DFT results

Task: estimate the DFT-r2SCAN result for RaLu<sub>2</sub>F<sub>8</sub> (C2/m, No. 12).
Answer: ΔH<sub>f</sub> -4.35 eV atom⁻¹

Q: What does DFT-r2SCAN give for RbCaZnF6 (Imma)?
A: The effective mass of holes in the b direction is 1.3 mₑ, the effective mass of holes in the c direction is 6.8 mₑ and the effective hole mass parallel to a is 7.6 mₑ.

Q: What does DFT-r2SCAN give for LaScGe<sub>3</sub> (P6<sub>3</sub>/mmc, No. 194)?
A: The real permittivity ε′ at 633 nm is 3.0 and the ε<sub>2</sub> at 633 nm is 20.

Q: What does DFT-r2SCAN give for Mg<sub>9</sub>In<sub>4</sub> (I4/m, No. 87)?
A: The ratio of absorption cross-section to particle volume for a small sphere suspended in water at wavelengths of 400 to 700 nm is 5.9 μm²/μm³ and the ratio of absorption cross-section to particle volume for a small sphere suspended in water at wavelengths of 700 to 1350 nm is 1.5 μm²/μm³.

Q: What does DFT-r2SCAN give for Ag<sub>6</sub>MnGeS<sub>8</sub> (F-43m, No. 216)?
A: The Ag magnetic moment is -0.07 Bohr magnetons and the Mn magnetic moment is 2.61 Bohr magnetons.

Q: What does DFT-r2SCAN give for SrAuZn<sub>11</sub> (C2/m, No. 12)?
A: The calculated bandgap is 0.00 eV.

Task: estimate the DFT-HSE06 result for C24H8 (Cmc21).
Answer: calculated direct gap E<sub>g</sub>^dir 1.66 eV and calculated band gap including spin-orbit coupling 1.65 eV

Task: estimate the r2SCAN+U result for ordered inverse spinel lithium iron(II) chloride.
Answer: ΔH<sub>f</sub> -1.70 eV atom⁻¹

Task: estimate the DFT-r2SCAN result for ZrAlB<sub>4</sub> (P6/mmm, No. 191).
Answer: electric field gradient V<sub>zz</sub> at Zr 1.98 ×10²¹ V/m², EFG asymmetry parameter η at the Zr site 0.00, Zr NQCC (absolute value) 8.43 MHz, highest-frequency Zr NQR line 2.53 MHz, electric field gradient V<sub>zz</sub> at Al 0.51 ×10²¹ V/m² and EFG asymmetry parameter η at the Al site 0.00

Q: What does DFT-HSE06 give for CaAsP (Pm, No. 6)?
A: The calculated bandgap is 0.07 eV.

Task: estimate the r2SCAN+rVV10 result for AlGeTe (R-3m, No. 166).
Answer: modulus of hydrostatic compression 28.7 GPa

Task: estimate the r2SCAN+rVV10 result for Pb<sub>2</sub>HgCrO<sub>6</sub> (P-1, No. 2).
Answer: B<sub>0</sub> 34 GPa

Task: estimate the DFT-r2SCAN result for Sn3AsP2 (I4/mmm).
Answer: n(Sn 5s) per atom summed over filled states 1.5, mean energy of the filled tin 5s states measured from the Fermi level -6.90 eV, n(Sn 5p) per atom summed over filled states 2.1, n(As 4s) per atom summed over filled states 1.6, mean energy of the filled arsenic 4s states measured from the Fermi level -10.99 eV and n(As 4p) per atom summed over filled states 3.6

Q: What does DFT-r2SCAN give for Sc<sub>8</sub>CoZn<sub>2</sub> (C2/m, No. 12)?
A: The Fermi-level density of states is 0.56 per eV per atom.

Q: What does r2SCAN+rVV10 give for Rb2LiInBr6 (Fm-3m)?
A: The occupied Br 4p band centre relative to the VBM is -1.34 eV.

Task: estimate the r2SCAN+rVV10 result for C<sub>22</sub>H<sub>24</sub>O<sub>16</sub>Sm<sub>2</sub> (P-1, No. 2).
Answer: average net Bader charge per Sm atom 2.34 e, average net Bader charge per H atom 0.25 e, average net Bader charge per C atom 0.45 e and average net Bader charge per O atom -1.29 e